Calculated properties

Crystal & Space group & System & Functional & Remark & Result \\
\hline
(112)-oriented D022-Ga$_{3}$Ti surface & I4/mmm & slab: large & the study of adsorption in HSE06 (starting from r²SCAN's structures) & - & hybrid-DFT (HSE06) adsorption energy for *H -0.23 eV \\
(101)-oriented Pd$_{3}$NbTa$_{2}$ surface & Pmma & - & r2SCAN & - & specific surface energy 2.2 J/m^2 \\
CrInCaSe$_{4}$ & Imma & - & r2SCAN & - & magnetic moment per atom 0.0 μB/atom \\
AuNiHf & Pnma & - & r2SCAN & - & cell volume per atom 16 Å^3/atom \\
K2PbCr2O8 & R-3m & (11-20) surface, against: GaAs & HSE06, as a correction to r²SCAN+rVV10 & the crystal distorts in a learned potential & ionisation potential at the HSE06 level 8.00 eV; EA (HSE06) 4.36 eV \\
In$_{2}$ZnCu$_{2}$S$_{5}$ & C222$_{1}$ & - & r2SCAN & - & density 4.63 g/cm3; energy above the convex hull of competing phases 3 meV atom⁻¹; E$_{coh}$ 3.59 eV/atom \\
Sc$_{15}$LuGe$_{16}$O$_{56}$ & R$\bar{3}$m & - & r2SCAN & - & cell volume per atom 10 Å^3/atom \\
Th6Mn23-type Y6Fe23 & Fm-3m & (100) surface & r2SCAN & - & O adsorption energy (r2SCAN) -3.143 eV \\
alacranite (As8S9) & P2/c & As on S's site & the study of a defect (r²SCAN+rVV10, against HSE06's band edges) & - & defect formation energy at mid-gap under the most favorable growth conditions 1.17 eV \\
MoV$_{3}$O$_{6}$ & R3 & - & HSE06 & - & calculated band gap E$_{g}$ 1.5 eV \\
Zn$_{3}$HgTe$_{4}$ & Pmn2$_{1}$ & - & DD-RSH-CAM with spin-orbit coupling & - & calculated band gap E$_{g}$ 1.7 eV \\
MgCdGa & Pnma & - & r²SCAN+rVV10 & - & cell volume per atom 20 Å^3/atom \\